DFT results

1. decomposition of surface-bound MoOCl$_{3}$ to surface-bound MoOCl$_{2}$ and chlorine adatom on Mo(111): harmonic transition-state theory on RPBE//rev-vdW-DF2 (remark: it probably has a faster way to split; no saddle, as the path falls straight to the products; a reactant or product has no intact minimum; further bonds break past the saddle) log10 of the reverse rate constant in s⁻¹ at 300 °C, per site at unit coverages 1.9
2. SiF$_{2}$I* → SiFI* + F* on C49 TiSi$_{2}$(021) (Si-terminated, a < c < b setting): harmonic transition-state theory on r2SCAN+rVV10//rev-vdW-DF2 (remark: the same calculation in rev-vdW-DF2 missed its lab check on barriers) log10 of the reverse rate constant in s⁻¹ at 300 °C, per site at unit coverages 4.7
3. CH$_{2}$CHCH$_{2}$* dissociation to CH$_{2}$CHCH* and H* on the Co/Si-terminated CoSi(100) surface with 13.7 preadsorbed Si atoms per nm², simulation cell of 1.17 nm² in the surface plane: harmonic transition-state theory on r2SCAN+rVV10//rev-vdW-DF2 (remark: the same calculation in rev-vdW-DF2 missed its lab check on clean surfaces' barriers; the surface itself rearranges; the barrier may be far too high, as the path may not begin at the reactant's lowest pose; the slab's lower magnetic state isn't used) log10 of the reverse rate constant in s⁻¹ at 300 °C, per site at unit coverages -1.6
4. reaction SiH2I2* → SiH2I* + I* on Si-terminated PtSi(011) (axes b < a < c) precovered with 3.8 CH2CHCH2 per nm², simulation cell of 1.58 nm² in the surface plane: harmonic transition-state theory on RPBE//rev-vdW-DF2 (remark: the barrier may be too high, as the path starts above the reactants' lowest state) log10 of the reverse rate constant in s⁻¹ at 300 °C, per site at unit coverages -3.2, log10(reaction probability per collision from the gas) at 300 °C, site blocking by the layer ignored -19.5
5. the reaction HI* + O* → OH* + I* on Si-terminated hexagonal MoSi2(10-11): harmonic transition-state theory on r2SCAN+rVV10//rev-vdW-DF2 (remark: the same calculation in rev-vdW-DF2 missed its lab check on barriers; the surface itself rearranges) log10 of the reverse rate constant in s⁻¹ at 300 °C, per site at unit coverages -0.8
6. surface reaction AlH(CH$_{3}$)$_{2}$Cl(ads) + CoCl(ads) → AlH(CH$_{3}$)Cl(ads) + Co(CH$_{3}$)Cl(ads) on Al/Co-terminated CoAl(110): harmonic transition-state theory on optB88-vdW//rev-vdW-DF2 (remark: the same calculation in rev-vdW-DF2 missed its lab check on barriers; only an estimate, as no saddle converged; further bonds break past the saddle) log10 of the reverse rate constant in s⁻¹ at 300 °C, per site at unit coverages 4.6
7. reaction Al(CH3)* + H* → Al* + CH4* on Al-terminated θ-CuAl2(001): harmonic transition-state theory on RPBE//rev-vdW-DF2 log10 of the reverse rate constant in s⁻¹ at 300 °C, per site at unit coverages -5.5
8. decomposition of surface-bound CH$_{3}$CH$_{2}$CH$_{3}$ to surface-bound CH$_{3}$CH$_{2}$CH$_{2}$ and hydrogen adatom on Ru(10$\bar{1}$1): harmonic transition-state theory on RPBE//rev-vdW-DF2 log10 of the reverse rate constant in s⁻¹ at 300 °C, per site at unit coverages 5.6, log10 of the reactive sticking coefficient at 300 °C -11.4
9. reaction Si2* → 2 Si* on Si-terminated tetragonal WSi2(112): harmonic transition-state theory on r2SCAN+rVV10//rev-vdW-DF2 (remark: the same calculation in rev-vdW-DF2 missed its lab check on barriers; the saddle has no imaginary mode on a rigid slab; the surface itself rearranges) log10 of the reverse rate constant in s⁻¹ at 300 °C, per site at unit coverages 11.4
10. decomposition of surface-bound Zn(C$_{2}$H$_{5}$)Cl to surface-bound Zn(C$_{2}$H$_{5}$) and chlorine adatom on Ni(111): harmonic transition-state theory on r2SCAN+rVV10//rev-vdW-DF2 (remark: the same calculation in rev-vdW-DF2 missed its lab check on barriers; no saddle, as the path falls straight to the products; a reactant or product has no intact minimum) log10 of the reverse rate constant in s⁻¹ at 300 °C, per site at unit coverages 10.1
11. dissociation of H from adsorbed BHOC(CH$_{3}$)(CHC(CH$_{3}$)(O)), leaving BOC(CH$_{3}$)(CHC(CH$_{3}$)(O))* with H* also adsorbed, at Rh(211): harmonic transition-state theory on r2SCAN+rVV10//rev-vdW-DF2 (remark: the same calculation in rev-vdW-DF2 missed its lab check on barriers; the slab's lower magnetic state isn't used) log10 of the reverse rate constant in s⁻¹ at 300 °C, per site at unit coverages 5.2
12. reaction Hf(N(CH3)2)2(NH2)* + H* → Hf(N(CH3)2)(NH2)* + HN(CH3)2* on Hf/N-terminated HfN(100): harmonic transition-state theory on rev-vdW-DF2 (remark: this method missed its lab check on barriers; the program warned about an electronic state; only an estimate, as no saddle converged) log10 of the reverse rate constant in s⁻¹ at 300 °C, per site at unit coverages 6.1
13. reaction Ti(N(CH3)2)3(Cp)* → Ti(cyclo[CCHCHCHCH])(N(CH3)2)3* + H* on N/Ti-terminated TiN(100): harmonic transition-state theory on RPBE//rev-vdW-DF2 log10 of the reverse rate constant in s⁻¹ at 300 °C, per site at unit coverages 0.0, log10 of the reactive sticking coefficient at 300 °C -31.5
14. the reaction Al(C2H5)2I* → Al(C2H5)I* + C2H5* on Al/Sc-terminated Al3Sc(111): harmonic transition-state theory on rev-vdW-DF2 (remark: this method missed its lab check on barriers) log10 of the reverse rate constant in s⁻¹ at 300 °C, per site at unit coverages 7.3, log10 of the reactive sticking coefficient at 300 °C 0.0
15. splitting of chemisorbed Ta(CH$_{3}$)$_{3}$Cl$_{2}$ into adsorbed Ta(CH$_{2}$)(CH$_{3}$)$_{2}$Cl$_{2}$ and a hydrogen adatom on Si-terminated TaSi$_{2}$(10$\bar{1}$2): harmonic transition-state theory on RPBE//rev-vdW-DF2 (remark: the barrier may be too low, as DFT didn't follow the whole path) log10 of the reverse rate constant in s⁻¹ at 300 °C, per site at unit coverages 0.3, log10 of the reactive sticking coefficient at 300 °C -20.6
16. the reaction I2* → 2 I* on W(110): harmonic transition-state theory on RPBE//rev-vdW-DF2 (remark: no saddle, as the path falls straight to the products; a reactant or product has no intact minimum) log10 of the reverse rate constant in s⁻¹ at 300 °C, per site at unit coverages 6.7
17. CHC(a) → CH(a) + C(a), CoSi$_{2}$(111), Si termination: harmonic transition-state theory on r2SCAN+rVV10//rev-vdW-DF2 (remark: the same calculation in rev-vdW-DF2 missed its lab check on barriers; the surface itself rearranges) log10 of the reverse rate constant in s⁻¹ at 300 °C, per site at unit coverages 8.9
18. dissociation of adsorbed SiBrCl$_{3}$ to adsorbed SiBrCl$_{2}$ and Cl on Sc/Si-terminated ScSi(010) (unit cell with c < a < b): harmonic transition-state theory on rev-vdW-DF2 (remark: this method missed its lab check on barriers; the program warned about an electronic state; it probably has a faster way to split; no saddle, as the path falls straight to the products; a reactant or product has no intact minimum) log10 of the reverse rate constant in s⁻¹ at 300 °C, per site at unit coverages -21.7
19. the reaction SiH3SiH2SiH2* → SiH3SiH2* + SiH2* on Si-terminated TiSi(210) (axes b < c < a): harmonic transition-state theory on r2SCAN+rVV10//rev-vdW-DF2 (remark: the same calculation in rev-vdW-DF2 missed its lab check on barriers) log10 of the reverse rate constant in s⁻¹ at 300 °C, per site at unit coverages 4.2
20. TaBr$_{5}$* + AlI$_{3}$* -> AlBrI$_{3}$* + TaBr$_{4}$* on Al-terminated Al$_{3}$Ta (110): harmonic transition-state theory on RPBE//rev-vdW-DF2 (remark: a bond is so stretched that an adsorbate may be little more than its pieces; further bonds break past the saddle) log10 of the reverse rate constant in s⁻¹ at 300 °C, per site at unit coverages -0.7
21. the reaction Mo(HF)NF2* → MoNF2* + HF* on Mo/N-terminated β-Mo2N(001): harmonic transition-state theory on rev-vdW-DF2 (remark: this method missed its lab check on barriers; a lower minimum than the products' lies just after the saddle) log10 of the reverse rate constant in s⁻¹ at 300 °C, per site at unit coverages 10.7
22. reaction Si(CH3)3(N(C(CH3)(NCH(CH3)2))(CH(CH3)2))* → iPr-amd* + Si(CH3)3* on Cu(111), iPr-amd: N,N'-diisopropylacetamidinate: harmonic transition-state theory on RPBE//rev-vdW-DF2 (remark: the surface itself rearranges) log10 of the reverse rate constant in s⁻¹ at 300 °C, per site at unit coverages -7.5, log10 of the reactive sticking coefficient at 300 °C -35.3
23. bond cleavage in Ta(NH$_{2}$)F$_{5}$* yielding Ta(NH$_{2}$)F$_{4}$* + F* on ε-TaN(10$\bar{1}$1) terminated by N atoms: harmonic transition-state theory on optB88-vdW//rev-vdW-DF2 (remark: the same calculation in rev-vdW-DF2 missed its lab check on barriers; the path may not begin at the reactant's pose; the saddle is mainly another motion than the bond's breaking) log10 of the reverse rate constant in s⁻¹ at 300 °C, per site at unit coverages -2.4
24. the reaction NH2* + O* → NH* + OH* on Al-terminated γ-TiAl(110): harmonic transition-state theory on optB88-vdW//rev-vdW-DF2 (remark: the same calculation in rev-vdW-DF2 missed its lab check on barriers; the saddle has no imaginary mode on a rigid slab) log10 of the reverse rate constant in s⁻¹ at 300 °C, per site at unit coverages 10.5